Q: What does r2SCAN meta-GGA give for MnNbSi (space group No. 189)?
A: The density is 6.78 g/cm³, the energy above competing phases is 11 meV/atom, the cohesive energy is 5.38 eV/atom and the states at Fermi level is 0.56 per eV per atom.

Q: What does r2SCAN meta-GGA give for GaPt (space group No. 194)?
A: The density is 13.04 g/cm³, the cohesive energy is 4.97 eV/atom and the states at Fermi level is 0.228 per eV per atom.

Task: estimate the r2SCAN meta-GGA result for PaGe (space group No. 225).
Answer: density 10.14 g/cm³, energy above competing phases 22 meV/atom, cohesive energy 5.65 eV/atom and states at Fermi level 1.41 per eV per atom

Q: What does r2SCAN meta-GGA give for Ga₂Ti₅C₃ (space group No. 166)?
A: The density is 5.32 g/cm³, the energy above competing phases is 0 meV/atom, the cohesive energy is 6.09 eV/atom and the states at Fermi level is 0.29 per eV per atom.

Q: What does r2SCAN meta-GGA give for Ga₉Co₂Ba (space group No. 191)?
A: The density is 6.98 g/cm³, the energy above competing phases is -9 meV/atom, the cohesive energy is 3.42 eV/atom and the states at Fermi level is 0.14 per eV per atom.

Task: estimate the DFT (PBEsol) result for Sn₃Sr₂Ba₂Si (space group No. 44).
Answer: density 5.07 g/cm³ and states at Fermi level 0.36 per eV per atom

Task: estimate the r2SCAN meta-GGA result for AgKTe₂ (space group No. 127).
Answer: density 4.89 g/cm³, energy above competing phases 89 meV/atom and cohesive energy 2.57 eV/atom

Task: estimate the r2SCAN meta-GGA result for InLi₂SbS₄ (space group No. 13).
Answer: density 4.00 g/cm³, energy above competing phases 72 meV/atom and cohesive energy 3.38 eV/atom